DFT results

Compound & Case & Method & Remark & Initial-state C 1s core-level binding energy shift relative to the pristine crystal, averaged over 2 atoms at 2.3 Å from the defect center (lower value of 2 inequivalent site types at that distance) [eV] & Initial-state C 1s core-level binding energy shift relative to the pristine crystal for an atom 2.3 Å from the defect center (higher value of 2 inequivalent site types at that distance) [eV] & Initial-state C 1s core-level binding energy shift relative to the pristine crystal, averaged over 2 atoms at 4.0 Å from the defect center (lower value of 2 inequivalent site types at that distance) [eV] & Initial-state C 1s core-level binding energy shift relative to the pristine crystal for an atom 4.0 Å from the defect center (higher value of 2 inequivalent site types at that distance) [eV] \\
\hline
4H-silicon carbide & beryllium-boron pair (Be_Si–B_C), 4H structure, net charge -1, at the C position with 4 Si atoms 1.89 Å away and the Si position with 4 C atoms 1.89 to 1.90 Å away & DFT-r2SCAN & such values missed their lab check & -0.96 & -0.89 & -0.18 & -0.12 \\